DFT results

1. Co-Pt-Ni compound CoPtNi₂ (space group P4/mmm, no. 123), Fe_Ni, 25% Fe doping: LDA near-Fermi-level density of states (DOS, window half-width ≈ 0.4 eV) 1.279 states/eV per atom, degree of spin polarisation around EF -37.28 %, net spin magnetisation per cell 8.463 μB, largest single-site spin moment (m_max) 2.572 μB
2. titanium tungsten molybdenum sulfide (Ti₂WMoS₈) (space group Imm2, no. 44), neutral W_Ti, simulation box of 24 atoms: r²SCAN+rVV10 (remark: doubtful: the average over energy may be far from the value at the Fermi level itself, and can even change the other way) near-Fermi-level density of states (DOS, window half-width ≈ 0.4 eV) 0.315 states/eV per atom